Computed values

At the r2SCAN level, Zn2InGaO5 (space group P63/mmc) (at 300 K) shows a frequency at 50% cumulative lattice thermal conductivity for 100 nm grains of 106 cm^-1 and a frequency at 90% cumulative lattice thermal conductivity for 100 nm grains of 215 cm^-1. At the r²SCAN+rVV10 level, LaScSe$_3$ (space group Pnma) (temp. 300 K) shows a frequency at 50% cumulative lattice thermal conductivity for 100 nm grains of 66 cm^-1 and a frequency at 90% cumulative lattice thermal conductivity for 100 nm grains of 160 cm^-1. According to r2SCAN, alpha-BP$_3$N$_6$ (temp. 600 K) has a frequency at 50% cumulative lattice thermal conductivity for 100 nm grains of 170 cm^-1 and a frequency at 90% cumulative lattice thermal conductivity for 100 nm grains of 398 cm^-1. At the r2SCAN level, CaPt$_3$O$_6$ (space group Cmmm) (temp. 600 K) shows a frequency at 50% cumulative lattice thermal conductivity for 100 nm grains of 101 cm^-1 and a frequency at 90% cumulative lattice thermal conductivity for 100 nm grains of 237 cm^-1. According to r2SCAN, MoO$_3$ (space group Pc) (temp. 300 K) has a frequency at 50% cumulative lattice thermal conductivity for 100 nm grains of 92 cm^-1 and a frequency at 90% cumulative lattice thermal conductivity for 100 nm grains of 304 cm^-1. At the r²SCAN+U level, 1:2 ordered perovskite Ba$_3$CoNb$_2$O$_9$ (temp. 300 K) shows a frequency at 50% cumulative lattice thermal conductivity for 100 nm grains of 90 cm^-1 and a frequency at 90% cumulative lattice thermal conductivity for 100 nm grains of 314 cm^-1. At the r2SCAN level, YSc$_2$AlS$_6$ (space group R3) (temp. 600 K) shows a frequency at 50% cumulative lattice thermal conductivity for 100 nm grains of 60 cm^-1 and a frequency at 90% cumulative lattice thermal conductivity for 100 nm grains of 182 cm^-1. According to r2SCAN, La$_2$Ag$_2$O$_2$TeSe (space group P4mm) (temp. 300 K) has a frequency at 50% cumulative lattice thermal conductivity for 100 nm grains of 112 cm^-1 and a frequency at 90% cumulative lattice thermal conductivity for 100 nm grains of 366 cm^-1. According to r2SCAN, Sr$_3$PtO$_6$ (space group R$\bar{3}$) (temp. 600 K) has a frequency at 50% cumulative lattice thermal conductivity for 100 nm grains of 50 cm^-1 and a frequency at 90% cumulative lattice thermal conductivity for 100 nm grains of 142 cm^-1. According to r2SCAN, Ce$_3$BeCrS$_7$ (space group P6$_3$) (temp. 300 K) has a frequency at 50% cumulative lattice thermal conductivity for 100 nm grains of 45 cm^-1 and a frequency at 90% cumulative lattice thermal conductivity for 100 nm grains of 173 cm^-1. According to r2SCAN, Ba$_2$Cu$_2$O$_5$ (space group Pna2$_1$) (temp. 600 K) has a frequency at 50% cumulative lattice thermal conductivity for 100 nm grains of 40 cm^-1 and a frequency at 90% cumulative lattice thermal conductivity for 100 nm grains of 155 cm^-1. At the r2SCAN level, SrAl2O4 (space group P63) (at 600 K) shows a frequency at 50% cumulative lattice thermal conductivity for 100 nm grains of 122 cm^-1 and a frequency at 90% cumulative lattice thermal conductivity for 100 nm grains of 604 cm^-1. According to r²SCAN+rVV10, Sr$_3$SeS$_2$ (space group P$\bar{3}$m1) (temp. 600 K) has a frequency at 50% cumulative lattice thermal conductivity for 100 nm grains of 76 cm^-1 and a frequency at 90% cumulative lattice thermal conductivity for 100 nm grains of 127 cm^-1. According to r²SCAN+rVV10, FeZr6Cl14 (space group Cmce) (at 300 K) has a frequency at 50% cumulative lattice thermal conductivity for 100 nm grains of 31 cm^-1 and a frequency at 90% cumulative lattice thermal conductivity for 100 nm grains of 147 cm^-1. According to r²SCAN+rVV10, PtS$_2$ (space group R$\bar{3}$m) (temp. 300 K) has a frequency at 50% cumulative lattice thermal conductivity for 100 nm grains of 96 cm^-1 and a frequency at 90% cumulative lattice thermal conductivity for 100 nm grains of 155 cm^-1. According to r2SCAN, TbBS$_3$ (space group Pna2$_1$) (temp. 300 K) has a frequency at 50% cumulative lattice thermal conductivity for 100 nm grains of 46 cm^-1 and a frequency at 90% cumulative lattice thermal conductivity for 100 nm grains of 100 cm^-1. According to r²SCAN+U, DyCoO$_3$ (space group Pnma) (temp. 300 K) has a frequency at 50% cumulative lattice thermal conductivity for 100 nm grains of 87 cm^-1 and a frequency at 90% cumulative lattice thermal conductivity for 100 nm grains of 301 cm^-1. At the r2SCAN level, FeP$_4$ (space group C222$_1$) (temp. 300 K) shows a frequency at 50% cumulative lattice thermal conductivity for 100 nm grains of 171 cm^-1 and a frequency at 90% cumulative lattice thermal conductivity for 100 nm grains of 276 cm^-1. At the r²SCAN+U level, Rb$_3$Sr$_2$UO$_6$ (space group C2/m) (temp. 300 K) shows a frequency at 50% cumulative lattice thermal conductivity for 100 nm grains of 71 cm^-1 and a frequency at 90% cumulative lattice thermal conductivity for 100 nm grains of 383 cm^-1. At the r2SCAN level, Cu$_2$AlBS$_4$ (space group I$\bar{4}$) (temp. 300 K) shows a frequency at 50% cumulative lattice thermal conductivity for 100 nm grains of 58 cm^-1 and a frequency at 90% cumulative lattice thermal conductivity for 100 nm grains of 116 cm^-1. At the r²SCAN+rVV10 level, GeTeSe (space group P1) (temp. 600 K) shows a frequency at 50% cumulative lattice thermal conductivity for 100 nm grains of 43 cm^-1 and a frequency at 90% cumulative lattice thermal conductivity for 100 nm grains of 87 cm^-1. At the r²SCAN+rVV10 level, Ba$_6$TeSe$_5$ (space group C2/m) (temp. 600 K) shows a frequency at 50% cumulative lattice thermal conductivity for 100 nm grains of 50 cm^-1 and a frequency at 90% cumulative lattice thermal conductivity for 100 nm grains of 88 cm^-1. According to r2SCAN, Sr2Cu(BO3)2 (space group P21/c) (at 600 K) has a frequency at 50% cumulative lattice thermal conductivity for 100 nm grains of 60 cm^-1 and a frequency at 90% cumulative lattice thermal conductivity for 100 nm grains of 189 cm^-1. According to r2SCAN, olivine-type NaGdGeO$_4$ (temp. 300 K) has a frequency at 50% cumulative lattice thermal conductivity for 100 nm grains of 65 cm^-1 and a frequency at 90% cumulative lattice thermal conductivity for 100 nm grains of 169 cm^-1.